crystal & system & method & remark & result \\
\hline
wurtzite AlN doped with 25% B on the cation sites & single-domain, fully relaxed Al$_{36}$B$_{12}$N$_{48}$ supercell, one special quasi-random structure & GGA-PBEsol & not checked against measurements & piezoelectric stress coefficient e$_{33}$ 1.17 C/m²; piezoelectric stress coefficient e$_{31}$ -0.80 C/m²; piezoelectric stress coefficient e$_{15}$ -0.22 C/m²; e$_{31}$,f -1.17 C/m² \\
polar o-ZrO$_{2}$ with 3.12% of the cations replaced by Si & 0 GPa, Zr$_{31}$SiO$_{64}$ quasirandom supercell, single configuration, single domain, 1-axis on the long axis, 3-axis on the polarization vector as defined from cubic fluorite & r²SCAN & not checked against measurements & piezoelectric stress coefficient e$_{33}$ -1.68 C/m²; piezoelectric stress coefficient e$_{31}$ -2.21 C/m²; piezoelectric stress coefficient e$_{32}$ -1.96 C/m²; piezoelectric stress coefficient e$_{15}$ -0.45 C/m²; piezoelectric stress coefficient e$_{24}$ 0.85 C/m² \\
B-Gd co-doped wurtzite AlN with 8.33% B and 8.33% Gd on the cation sites & single-domain, fully relaxed Al$_{40}$B$_{4}$Gd$_{4}$N$_{48}$ supercell, one special quasi-random structure & DFT-LDA & not checked against measurements & piezoelectric stress coefficient e$_{33}$ 1.74 C/m²; piezoelectric stress coefficient e$_{31}$ -0.57 C/m²; piezoelectric stress coefficient e$_{15}$ -0.42 C/m²; e$_{31}$,f -1.23 C/m² \\
Mg-Sn co-doped wurtzite AlN with 12.5% Mg and 12.5% Sn on the cation sites & single-domain, fully relaxed Al$_{36}$Mg$_{6}$Sn$_{6}$N$_{48}$ supercell, one special quasi-random structure & r2SCAN+rVV10 & not checked against measurements & piezoelectric stress coefficient e$_{33}$ 1.63 C/m²; piezoelectric stress coefficient e$_{31}$ -0.65 C/m²; piezoelectric stress coefficient e$_{15}$ -0.35 C/m²; e$_{31}$,f -1.18 C/m² \\
polar Pca2₁ orthorhombic ZrO$_{2}$ & (111) film, -1% biaxial strain, single domain, axis 1 = long axis, axis 3 ∥ P (fluorite reference) & r2SCAN+rVV10 & not checked against measurements & piezoelectric stress coefficient e$_{33}$ -1.87 C/m²; piezoelectric stress coefficient e$_{31}$ -1.44 C/m²; piezoelectric stress coefficient e$_{32}$ -1.95 C/m²; piezoelectric stress coefficient e$_{15}$ -0.21 C/m²; piezoelectric stress coefficient e$_{24}$ 0.73 C/m² \\
Pca2₁ HfO$_{2}$ with 6.25% Sr on cation sites and compensating vacancies on 3.12% of O sites, dopants filling adjacent cation planes perpendicular to the b axis in turn & zero stress, Hf$_{30}$Sr$_{2}$O$_{62}$ supercell, single domain, axis 1 ∥ long axis, axis 3 ∥ P (fluorite reference) & DFT-LDA & not checked against measurements & piezoelectric stress coefficient e$_{33}$ -1.15 C/m²; piezoelectric stress coefficient e$_{31}$ -1.22 C/m²; piezoelectric stress coefficient e$_{32}$ -1.24 C/m²; piezoelectric stress coefficient e$_{15}$ -0.26 C/m²; piezoelectric stress coefficient e$_{24}$ 0.54 C/m² \\
polar o-HfO$_{2}$ with 6.25% of the cations replaced by Gd and 1.56% of the O sites left vacant as compensation & ε$_{biax}$ = 0%, (001) film, one Hf$_{30}$Gd$_{2}$O$_{63}$ SQS, monodomain, axes: 1 long, 3 along P (P = 0 in fluorite) & r2SCAN+rVV10 & not checked against measurements & piezoelectric stress coefficient e$_{33}$ -1.42 C/m²; piezoelectric stress coefficient e$_{31}$ -1.41 C/m²; piezoelectric stress coefficient e$_{32}$ -1.44 C/m²; piezoelectric stress coefficient e$_{15}$ -0.21 C/m²; piezoelectric stress coefficient e$_{24}$ 0.60 C/m² \\
HfO$_{2}$:(Y,Ta) in the polar Pca2₁ phase, on 6.25% and 6.25% of cation sites respectively & ε$_{biax}$ = +2%, (001) film, one Hf$_{28}$Y$_{2}$Ta$_{2}$O$_{64}$ SQS, monodomain, axes: 1 long, 3 along P (P = 0 in fluorite) & GGA-PBEsol & not checked against measurements & piezoelectric stress coefficient e$_{33}$ -2.05 C/m²; piezoelectric stress coefficient e$_{31}$ -3.04 C/m²; piezoelectric stress coefficient e$_{32}$ -1.82 C/m²; piezoelectric stress coefficient e$_{15}$ -0.59 C/m²; piezoelectric stress coefficient e$_{24}$ 0.48 C/m² \\